Ge4Si3C3 [Cm, monoclinic], antimony dopant on a germanium site (site 3 of 4), 1/12 substitution by PBEsol => lattice constant a 6.021 Å, lattice constant b 3.477 Å, lattice constant c 14.86 Å, mean distance from the doped site to its 4 nearest neighbours 2.359 Å, change in volume per atom 4.849 %